First-principles data

the study of doping limits (r2SCAN, against HSE06's band edges) run on Cd2ZnSe3 in Cc finished: n-type doping limit below the CBM = -0.71 eV, lowest Fermi level attainable by p-type doping, referenced to the VBM = -0.22 eV
DFT (r2SCAN) run on tetragonal Bi1 Br4 Fe1 in P4/nnc, neutral bismuth vacancy (VBi), Bi-rich finished: ΔEf = 0.6 eV
DFT (r2SCAN) run on orthorhombic Mn3 N1 in Cmcm finished: density ρ = 6.19 g/cm3, signed distance to the hull of all other phases (positive above) = 17 meV/atom, E_coh = 3.98 eV/atom, electronic DOS g(EF) = 0.46 per eV per atom
the study of doping limits (r2SCAN, against HSE06's band edges) run on monoclinic ordered Sn0.1Si0.9 in Cc finished: lowest Fermi level attainable by p-type doping, referenced to the VBM = -1.36 eV, n-type doping limit below the CBM = -1.03 eV
DFT (r2SCAN) run on trigonal Au1 Pt3 in P-3m1, (0001) slab finished: surface energy = 1.1 J m⁻²
DFT (r2SCAN) run on tetragonal Al1 F1 O4 Sr3 in I4/mcm finished: E_form = -3.4 eV/atom
DFT (r2SCAN) run on tetragonal Ca1 Ge2 Os2 in I4/mmm finished: shear modulus of elasticity = 59 GPa, elastic modulus = 155 GPa
DFT (r2SCAN) run on tetragonal Cu5 Pt4 Zn1 in P4/m finished: net magnetization = 0.0 μB/atom